Compound & Symmetry & Case & Theory & Remark & Result \\
\hline
Ga$_{2}$InN$_{3}$ & #36 & - & GW (G0W0 from r2SCAN) & - & calculated band-gap energy 2.3 eV \\
Fe$_{3}$MnCa$_{4}$O$_{10}$ & #14 & - & r2SCAN+U & - & average Bader volume per Ca atom 11.7 Å³; average Bader volume per Mn atom 7.7 Å³; average Bader volume per Fe atom 9.1 Å³; average Bader volume per O atom 14.1 Å³ \\
BaLaIr4Ge4 & P4/mmm & - & r²SCAN & - & ε′(633 nm) 4.2; imaginary part of the dielectric function at 633 nm 15 \\
ZnPbBP$_{2}$O$_{9}$ & #2 & - & r²SCAN & - & effective valence band density of states (300 K) 2.2e+20 per cm³; spacing between the uppermost valence band and the next one of like spin 0.01 eV; ΔE to VB top of opposite spin 0.06 eV \\
Ba2CuN2 & I4/mmm & - & r²SCAN & - & plasma energy 2.04 eV; r.m.s. Fermi speed 3.37 ×10⁵ m/s; bulk resistivity × electron mean free path 40.2 ×10⁻¹⁶ Ω m²; minimum plasma energy ħω_p 0.19 eV; largest principal value of ω$_{p}$ 2.50 eV; ρ$_{0λ}$ along the best axis 26.8 ×10⁻¹⁶ Ω m² \\
Ga$_{2}$Zn$_{6}$Mg & #71 & - & r²SCAN & - & plasma energy 7.72 eV; r.m.s. Fermi speed 11.0 ×10⁵ m/s; bulk resistivity × electron mean free path 9.58 ×10⁻¹⁶ Ω m²; minimum plasma energy ħω_p 7.43 eV; largest principal value of ω$_{p}$ 8.23 eV; ρ$_{0λ}$ along the best axis 8.35 ×10⁻¹⁶ Ω m² \\
InNi$_{2}$Zr$_{2}$ & #127 & - & r²SCAN & - & shortest Ni–Ni bond length 2.53 Å; distance between the nearest zirconium and nickel atoms 2.68 Å; distance between the nearest nickel and indium atoms 2.84 Å \\
RbK3Au2Sb2 & Pm & - & HSE & - & calculated band-gap energy 1.5 eV \\
K(O2)F2 & C2/m & - & r2SCAN+rVV10 & - & effective electron mass at 2° to the [101] direction 3.8 m_e; conduction-band effective mass along b 46 m_e \\
Ga$_{2}$Ba$_{6}$NF & #225 & - & r2SCAN+rVV10 & - & spontaneous magnetization 0.064 T; spin polarization ratio at the Fermi level -49 % \\
NiTaTe$_{2}$ & #53 & - & r2SCAN+rVV10 & - & average Bader volume per Ni atom 12.4 Å³; average Bader volume per Ta atom 14.9 Å³; average Bader volume per Te atom 31.6 Å³ \\
Ga$_{2}$CuTa & #123 & - & r²SCAN & - & elastic constant C$_{11}$ 260 GPa; elastic constant C$_{12}$ 107 GPa; elastic constant C$_{13}$ 108 GPa; elastic constant C$_{33}$ 274 GPa; elastic constant C$_{44}$ 85.2 GPa; elastic constant C$_{66}$ 102 GPa \\
CaCo$_{3}$C$_{4}$O$_{12}$ & #1 & - & r2SCAN+U & - & elastic constant C$_{24}$ -14.8 GPa; elastic constant C$_{25}$ -3.1 GPa; elastic constant C$_{26}$ -30.5 GPa; elastic constant C$_{34}$ -23.9 GPa; elastic constant C$_{35}$ -22.3 GPa; elastic constant C$_{36}$ 9.3 GPa \\
PtTa & #123 & - & r²SCAN & metallic, and in good metals electrons carry most of the heat & electronic thermal conductivity from the Wiedemann–Franz law at 300 K 73 W/(m K); bulk/shear modulus ratio 2.08; longitudinal sound velocity v$_{L}$ 4.76 km/s; shear-wave speed c$_{s}$ 2.58 km/s; mean sound velocity v$_{m}$ 2.88 km/s; Debye characteristic temperature 339 K; κ$_{min}$ 0.86 W/(m K) \\
Zn$_{2}$Ni$_{4}$Sc & #139 & - & r²SCAN & - & shortest Ni–Ni bond length 2.37 Å; shortest Zn–Zn bond length 2.42 Å; distance between the nearest scandium and nickel atoms 2.61 Å \\
Zn$_{2}$Rb$_{2}$OS$_{2}$ & #12 & - & HSE & - & calculated lowest direct bandgap 3.58 eV; calculated E$_{gap}$ with SO coupling 3.57 eV \\
Ba4AgAsI2 & P2/m & - & HSE & - & calculated band-gap energy 0.0 eV \\
Ir$_{5}$Sc$_{3}$Si$_{2}$ & #127 & 193Ir Mössbauer resonance & r²SCAN & - & average isomer shift relative to Ir metal 0.32 mm/s \\
AgAl5Po8 & C2 & - & r2SCAN+rVV10 & - & E_above_hull 13 meV/atom; E$_{coh}$ 3.19 eV/atom; density ρ 6.70 g cm⁻³; formation energy with SOC -0.125 eV/atom \\
Pd$_{4}$LaAs$_{3}$ & #123 & - & r²SCAN & - & shortest As–As bond length 2.53 Å; distance between the nearest palladium and arsenic atoms 2.54 Å; distance between the nearest lanthanum and arsenic atoms 3.27 Å \\
Ni$_{2}$Co & #11 & - & r²SCAN & - & ρ × λ (worst axis) 7.95 ×10⁻¹⁶ Ω m²; current spin polarization 52 % \\
VCl5 & P-1 & - & r2SCAN+rVV10 & - & elastic constant C$_{24}$ -2.8 GPa; elastic constant C$_{25}$ -0.5 GPa; elastic constant C$_{26}$ -1.0 GPa; elastic constant C$_{34}$ 2.9 GPa; elastic constant C$_{35}$ -0.2 GPa; elastic constant C$_{36}$ 0.1 GPa \\
GaCuPt$_{2}$Sr & #119 & - & r²SCAN & - & V/N 19 Å³ per atom \\
Rb$_{3}$Fr$_{5}$H$_{8}$ & #166 & - & r2SCAN+rVV10 & - & m$_{e}$* 0.43 m_e \\